DFT results

Formula & Space group & Case & Method & Remark & Result \\
\hline
anti-CdCl2-type caesium oxide & - & (11-20) facet, 18.6 Å thick film & SevenNet-0+D3(BJ) (machine-learned potential) & - & surface energy 0.3 J/m² \\
AgO4I & I-42m & (110) surface, 14.7 Å film & r²SCAN & - & electron affinity 6.4 eV \\
TaWSi4 & C2/m, #12 & (100) facet, 4.0 Å thick film & GGA-PBE & - & surface energy 2.1 J/m² \\
Ti3Mo2WSe12 & P-62m & - & GFN1-xTB (tight binding) & doubtful: it relaxed to a cell whose proportions differ from the given one's by over 8% & calculated band gap 0.0 eV \\